DFT results

## antifluorite Ca2Si
DFT-HSE06 results
HSE06-calculated position of the strongest infrared absorption line: 225 cm⁻¹
integrated molar absorption coefficient of the strongest IR line at the HSE06 level: 1705 km/mol per formula unit
volume-normalized sum of all IR mode intensities calculated with HSE06: 18.49 km/mol per Å³
HSE06 IR intensity ratio I_max/ΣI: 100 %
frequency of the highest optical mode at Γ calculated with the HSE06 hybrid functional, neglecting LO–TO splitting: 225 cm⁻¹